Simulation summary

Within r2SCAN+rVV10, the etch step CH2F2(g) → CH2F (on 1 O and 1 Ti) + F (on 1 Ti) (CH2F2 breaking its C-F bond) on (110) face of rutile TiO₂ without adsorbates (cell area 1.15 nm²) (remark: sensitive to the slab's thickness) is found to have a F-C separation at the saddle point (bond broken in the reaction) of 2.03 Å and a lower bound on the imaginary frequency of the transition state of 314 1/cm.
Within r²SCAN, a Ga atom (bonded to 4 O; to 5 O without the defect; 3.94 Å from the defect) at an O vacancy (charge +2; the missing O was bonded to 4 In; nearest metals In at 2.1 Å, In at 2.2 Å, In at 2.5 Å, In at 2.7 Å and Ga at 3.7 Å) in a-InGaO (In:Ga = 1:1) (remark: not checked against measurements; a learned potential made the glass; without the cell's charged background, about 0.2 eV higher per unit of positive charge; with the core hole its sign may differ) is found to have a ΔE_B(Ga 1s, initial state) with respect to the pristine-film Ga average of 0.17 eV and a Ga 1s binding energy shift in the initial-state approximation, relative to the same atom without the defect of 0.01 eV.
the scission of the Si-N bond of Si(OH)₃-NH₂ (a Si3N4 model cluster) by NH₂O⁻ in aqueous solution (plus 3 explicit H2O, etchant conc. 1 M, proceeding associatively) was studied in ωB97M-V/SMD//B3LYP-D4 (remark: this method missed its lab check), where its E_el(reactant complex) − E_el(separated reactants) equals -89.9 kJ/mol, its electronic energy of transition state 1 (silicon–oxygen bond formation) referenced to the infinitely separated reactants equals -53.7 kJ/mol, its ΔE_elec of the first intermediate (adduct) vs. separated reactants equals -73.8 kJ/mol, its ΔE_elec of the H-transfer transition state TS2 vs. separated reactants equals -48.2 kJ/mol, its electronic energy of the second reaction intermediate (adduct) measured from the reactants at infinite separation equals -74.2 kJ/mol and its E_elec(TS3, H transfer) − ΣE_elec(isolated reactants) equals -65.5 kJ/mol.
Sb on Ge's site at the intrinsic stacking fault on (111) in Ge in Fd-3m (charge +1) was studied in r2SCAN (VASP), where its Bader charge of Sb at the site nearest the fault plane equals 0.0 e, its minimum Sb–Ge separation for the site nearest the fault plane equals 2.637 Å, its off-site shift Δr(Sb) at the site closest to the fault equals 0.00 Å, its QTAIM charge of Sb at a site remote from the fault equals 0.0 e, its shortest nearest-neighbour distance d(Sb–Ge) at a site remote from the fault equals 2.634 Å and its off-center displacement of Sb far from the fault equals 0.00 Å.